Simulation summary

Within DFT (r2SCAN), μ-Ta7Fe6 (remark: doubtful) is found to have a volume of 14.8 Å³/atom.

YNiF5 (C2/c, monoclinic) was studied in DFT (r2SCAN) (remark: not the ground state), where its volume equals 14.2 Å³/atom.